Calculated properties

1. Ca2Ge3InIr4 [P-4m2, No. 115]: DFT (PBEsol) lowest optical phonon at the zone centre (negative if imaginary) 47.32 cm⁻¹
2. Ga2STe [P4/mmm, No. 123]: DFT (PBEsol) lowest optical phonon at the zone centre (negative if imaginary) -128.4 cm⁻¹
3. Re3Sb2V3 [R32, No. 155]: SevenNet-l3i5 (machine-learned potential) lowest optical phonon at the zone centre (negative if imaginary) 67.77 cm⁻¹
4. AgLa4Ni8PdSb6 [I-42m, No. 121]: SevenNet-0 (machine-learned potential) lowest optical phonon at the zone centre (negative if imaginary) -28.07 cm⁻¹